Calculated properties

Compound & Case & Method & Remark & Net Ru growth per cycle (200 °C) [atoms/nm²] & Net Ru growth per cycle (300 °C) [atoms/nm²] & Net Ru growth per cycle (400 °C) [atoms/nm²] \\
\hline
ruthenium deposition on Ru(10-11) via successive (η6-PhEt)Ru(η4-butadiene) and H2 thermal ALD half-cycles & doses: 10 Pa for 2 s then 100 Pa for 10 s, with 5 s purges, PhEt: ethylbenzene & a mean-field microkinetic model on r2SCAN+rVV10//rev-vdW-DF2 (worse than guessing on published processes) & this model missed its lab check; the precursor already loosens a ligand as it lands; the model has no sink for the precursor's carbon, so any that stays limits growth; no growth of Ru, with solid C favoured; that may be false, as this functional puts deposition too far uphill & 0.0083 & 0.00 & 0.0083 \\